Calculated properties

According to r²SCAN+U, KFe3F9 in Amm2, no. 38 has an average volume per atom of 14.9 Å3/atom.

According to r²SCAN, RbGeH3 in P21/m has an average volume per atom of 18.9 Å3/atom.

At the r²SCAN level, RaBeSiO4 in Cm, no. 8 shows an average volume per atom of 14.3 Å3/atom.

At the r²SCAN level, V2Ir3Pt3 in P-6m2, no. 187 shows an average volume per atom of 14.2 Å3/atom.

At the r²SCAN+rVV10 level, C19H10O3 in P-1, no. 2 shows an average volume per atom of 9.3 Å3/atom.

According to r²SCAN, NaEuMnH6 in F-43m, no. 216 has an average volume per atom of 10.4 Å3/atom.

At the r²SCAN level, Fe2NiPd9 in P4/mmm shows an average volume per atom of 14.3 Å3/atom.

At the r²SCAN level, MgHf2Zr in P4/mmm, no. 123 shows an average volume per atom of 22.5 Å3/atom.